HSE06 predicts that the (100) surface of KH2NiPO5 (space group Pmn21) (8.3 Å film) has a largest on-site spin moment of 1.762 Bohr magnetons. HSE06 predicts that a (100) film of Ba2As (about 10 Å thick, with Sr for the outermost Ba) has a work function φ of 1.96 eV.